First-principles data

[r2SCAN+rVV10] InGa3PSb3 (P3m1), +2% uniaxial strain along [0001]: average volume per atom = 28.1 Å³/atom